First-principles data

At the RPBE//rev-vdW-DF2 level, the dissociation of adsorbed CC(O)CO into adsorbed CC(C)O and O on Mo(111) shows a barrier height from the adsorbed reactant to the transition state of 0.84 eV.
At the r2SCAN+rVV10//rev-vdW-DF2 level, CH2NH* dissociation into CH2* and NH* on Ru(10-11) (remark: the same calculation in rev-vdW-DF2 missed its lab check) shows a barrier height from the adsorbed reactant to the transition state of 1.26 eV and an apparent activation barrier, referenced to the gas-phase reactant of -1.43 eV.
According to r2SCAN+rVV10//rev-vdW-DF2, NH* dissociation into H* and N* on F-covered Rh(111) (13.9 F atoms nm⁻²) (1.01 nm² cell) (remark: the same calculation in rev-vdW-DF2 missed its lab check on clean surfaces' barriers; the slab's lower magnetic state isn't used) has a barrier height from the adsorbed reactant to the transition state of 2.02 eV and a transition-state destabilisation relative to the clean surface, both energies referenced to the gas (positive = less stable) of 2.11 eV.
According to optB88-vdW//rev-vdW-DF2, the dissociation of adsorbed IrCl3 into adsorbed IrCl2 and Cl on Ir(111) (remark: the same calculation in rev-vdW-DF2 missed its lab check; it probably has a faster way to split) has a barrier height from the adsorbed reactant to the transition state of 0.36 eV and an apparent activation barrier, referenced to the gas-phase reactant of -4.21 eV.
At the r2SCAN+rVV10//rev-vdW-DF2 level, the reaction Si2H6* → 2 SiH3* on Mo/Si-terminated tetragonal MoSi2(110) (remark: the same calculation in rev-vdW-DF2 missed its lab check; an adsorbate has partly split; it probably has a faster way to split) shows a barrier height from the adsorbed reactant to the transition state of 0.46 eV.
At the r2SCAN+rVV10//rev-vdW-DF2 level, the reaction CO2* → CO* + O* on N-terminated ε-TaN(10-11) (remark: the same calculation in rev-vdW-DF2 missed its lab check) shows a barrier height from the adsorbed reactant to the transition state of 0.14 eV and an apparent activation barrier, referenced to the gas-phase reactant of -2.76 eV.
At the rev-vdW-DF2 level, the reaction Al(N(CH3)2)F2* → AlF2* + N(CH3)2* on Al/Ir-terminated IrAl(110) (remark: this method missed its lab check) shows a barrier height from the adsorbed reactant to the transition state of 0.93 eV and an apparent activation barrier, referenced to the gas-phase reactant of -1.69 eV.
At the RPBE//rev-vdW-DF2 level, the elementary step Mo(NH3)Cl3* → Mo(NH2)Cl3* + H* on β-Mo2N(001) (Mo/N termination) shows a barrier height from the adsorbed reactant to the transition state of 1.07 eV.
According to rev-vdW-DF2, the reaction SiFI3* → SiFI2* + I* on Si-terminated Mo3Si(110) (remark: this method missed its lab check; the barrier may be too low, as DFT didn't follow the whole path) has a barrier height from the adsorbed reactant to the transition state of 0.17 eV and an apparent activation barrier, referenced to the gas-phase reactant of -2.20 eV.
According to RPBE//rev-vdW-DF2, the elementary step SiH3SiH2SiH2* + * → SiH2SiH2* + SiH3* on Si-terminated Mo5Si3(110) (remark: a bond is so stretched that an adsorbate may be little more than its pieces) has a barrier height from the adsorbed reactant to the transition state of 0.30 eV.
According to RPBE//rev-vdW-DF2, the reaction WOI3* → WOI2* + I* on Si-terminated tetragonal WSi2(112) (remark: the surface itself rearranges; the top lies below the separated reactants or products) has a barrier height from the adsorbed reactant to the transition state of -0.02 eV.
According to optB88-vdW//rev-vdW-DF2, the decomposition of surface-bound CCHCHC to 2 surface-bound CHC fragments on the Ni(111) facet (remark: the same calculation in rev-vdW-DF2 missed its lab check) has a barrier height from the adsorbed reactant to the transition state of 1.45 eV.
According to r2SCAN+rVV10//rev-vdW-DF2, the reaction SiI4* → SiI3* + I* on Ni/Si-terminated NiSi(111) (remark: the same calculation in rev-vdW-DF2 missed its lab check; the saddle is mainly another motion than the bond's breaking) has a barrier height from the adsorbed reactant to the transition state of 0.07 eV and an apparent activation barrier, referenced to the gas-phase reactant of -0.78 eV.
According to RPBE//rev-vdW-DF2, CH3NH(ads) → CH3(ads) + NH(ads) on mixed-terminated (Al/Sc) Al3Sc(111) has a barrier height from the adsorbed reactant to the transition state of 1.42 eV.
According to RPBE//rev-vdW-DF2, the reaction CHNH* → HCN* + H* on Si/Ti-terminated C54-TiSi2(131) (axes a < b < c) has a barrier height from the adsorbed reactant to the transition state of 1.06 eV.
According to r2SCAN+rVV10//rev-vdW-DF2, the reaction NH3* → NH2* + H* on Al/Co-terminated CoAl(110) (remark: the same calculation in rev-vdW-DF2 missed its lab check; the slab's lower magnetic state isn't used) has a barrier height from the adsorbed reactant to the transition state of 0.95 eV and an apparent activation barrier, referenced to the gas-phase reactant of -0.17 eV.
According to rev-vdW-DF2, AlClI3(ads) → AlClI2(ads) + I(ads) on NiAl(110) with mixed Al/Ni termination (remark: this method missed its lab check; an adsorbate has partly split; the saddle has no imaginary mode on a rigid slab) has a barrier height from the adsorbed reactant to the transition state of 0.00 eV.
According to optB88-vdW//rev-vdW-DF2, the reaction Al(N(CH3)2)* → Al* + N(CH3)2* on Al-terminated Al3Ta(110) (remark: the same calculation in rev-vdW-DF2 missed its lab check) has a barrier height from the adsorbed reactant to the transition state of 0.35 eV.
At the RPBE//rev-vdW-DF2 level, the elementary step SiH3SiH* + * → SiH3* + SiH* on Si-terminated TaSi2(10-12) shows a barrier height from the adsorbed reactant to the transition state of 0.63 eV.
According to RPBE//rev-vdW-DF2, the reaction AlCpCl2* → AlCpCl* + Cl* on Al-terminated θ-CuAl2(001) (remark: the saddle has no imaginary mode on a rigid slab) has a barrier height from the adsorbed reactant to the transition state of 0.83 eV and an apparent activation barrier, referenced to the gas-phase reactant of 0.05 eV.
At the RPBE//rev-vdW-DF2 level, CH2CC(ads) → CHCC(ads) + H(ads) on CoSi(100) with mixed Co/Si termination shows a barrier height from the adsorbed reactant to the transition state of 0.99 eV.
According to r2SCAN+rVV10//rev-vdW-DF2, the reaction Ti(NH3)I3* → Ti(NH2)I3* + H* on N/Ti-terminated TiN(100) (remark: the same calculation in rev-vdW-DF2 missed its lab check) has a barrier height from the adsorbed reactant to the transition state of 0.52 eV.
At the r2SCAN+rVV10//rev-vdW-DF2 level, the reaction Al(C2H5)2(Cp)* → Al(C2H5)(Cp)* + C2H5* on Al-terminated RuAl(100) (remark: the same calculation in rev-vdW-DF2 missed its lab check) shows a barrier height from the adsorbed reactant to the transition state of 0.84 eV and an apparent activation barrier, referenced to the gas-phase reactant of -0.93 eV.
According to rev-vdW-DF2, the reaction IrCl(CO)2* → IrCl(CO)* + CO* on Si-terminated IrSi(011) (axes b < a < c) (remark: this method missed its lab check) has a barrier height from the adsorbed reactant to the transition state of 0.61 eV.
At the optB88-vdW//rev-vdW-DF2 level, the reaction CH3CH(CH3)NC(CH3)NC(CH2)CH2* → CH3C(CH3)NC(CH3)NC(CH2)CH2* + H* on Cu(111) (remark: the same calculation in rev-vdW-DF2 missed its lab check) shows a barrier height from the adsorbed reactant to the transition state of 1.27 eV.
According to optB88-vdW//rev-vdW-DF2, the elementary step SiI4* → SiI3* + I* on the Ni-terminated (100) surface of δ-Ni2Si (axes b < a < c) (remark: the same calculation in rev-vdW-DF2 missed its lab check; the saddle has no imaginary mode on a rigid slab; the barrier may be too low, as DFT didn't follow the whole path; it probably has a faster way to split; the saddle is mainly another motion than the bond's breaking) has a barrier height from the adsorbed reactant to the transition state of 0.01 eV and an apparent activation barrier, referenced to the gas-phase reactant of -2.04 eV.